{"compound": "substitutional defect In_W in an unsupported 2H-WSe₂ sheet one monolayer thick", "method": "HSE06", "remark": "the spin is unsure; such sites, shapes and spins missed their lab check", "net magnetic moment from spin at q = +1 [μB]": 2, "net magnetic moment from spin at q = 0 [μB]": 3, "net magnetic moment from spin at q = -1 [μB]": 2}
{"compound": "bare Mo(110)", "system": "bis(tert-butylimido)bis(dimethylamido)molybdenum adsorbed on a full inhibitor layer of 3-hexyne (bound by hexyne → C6H9* + ½ H2; 3.3 per nm²), less one molecule per cell,, 1.54 nm² cell", "method": "optB88-vdW//r2SCAN+rVV10", "remark": "not checked against measurements", "adsorption energy for molecular (undissociated) adsorption, negative if favourable [eV]": -1.17}
{"compound": "palladium", "space_group": "Fm3̄m", "system": "N–vacancy complex, equilibrated vacancies, P_N₂ = 1 bar, provided no compound phase forms", "method": "PBEsol on rescaled r2SCAN geometries", "remark": "not checked against measurements; run without spin, though r2SCAN would give the crystal moments", "log₁₀ solubility of N (N/host atomic ratio) at 100 °C": -32.8, "log₁₀ solubility of N (N/host atomic ratio) at 400 °C": -19.8, "log₁₀ solubility of N (N/host atomic ratio) at 800 °C": -13.7}
{"compound": "H-covered 3C-SiC(001)-2×1", "system": "band of the bend of SiH bonded to two C and Si (the higher in wavenumber of 2 such; 3 modes per cell) at the reacting site before the step CH3(g) + H* → CH4(g) (at a surface Si atom), 1.5 nm² per periodic cell", "method": "rev-vdW-DF2", "remark": "less sure, as it couples to atoms that were held", "intensity-weighted mean harmonic frequency [cm^-1]": 722}
{"compound": "adsorbate-free rutile-type TiO₂(110)", "system": "top Ti atom (originally bonded to 5 O), 1.15 nm² slab cell", "method": "r2SCAN+rVV10", "remark": "sensitive to the slab's thickness", "Ti Bader charge [e]": 2.33, "shortest Ti–surface bond length [angstrom]": 1.79}
{"compound": "Ni single atom on pristine 1T-phase TiS₂ monolayer, free-standing", "method": "rev-vdW-DF2 on r2SCAN+rVV10 geometries", "remark": "not checked against measurements", "out-of-plane migration barrier through the layer from the landing site [eV]": 1.97}
{"compound": "gaseous SiF(NH2)3", "system": "name: triaminofluorosilane", "method": "B2GP-PLYP-D3(BJ)//ωB97X-D3(BJ)", "remark": "not checked against measurements", "vertical IE [eV]": 9.50, "first adiabatic ionization energy [eV]": 8.99}
{"compound": "Cl/Ge(111)", "system": "reaction SiCl2(g) + Cl* → SiCl3* (insertion in a surface bond) at a surface Ge atom, in-plane supercell area 1.25 nm²", "method": "HSE06-D3(BJ)//r2SCAN+rVV10", "remark": "not checked against measurements", "ΔE_ads before reaction (negative if bound) [eV]": -0.35, "overall reaction energy, from the separated reactants to the product [eV]": -1.73}